DFT results

crystal & symmetry & system & method & remark & equilibrium activation energy for diffusion by the Al vacancy mechanism, relative to its most stable site (Os-rich limit) [eV] & Al-rich equilibrium activation enthalpy of diffusion via V_Al, with its most stable site as the zero of energy [eV] \\
\hline
cubic intermetallic OsAl & Pm-3m, #221 & tungsten impurity atoms dissolved, chemical potentials bounded by the elemental phases or spontaneous vacancy formation, competing compounds not considered & r²SCAN & this method missed its lab check & 7.94 & 8.82 \\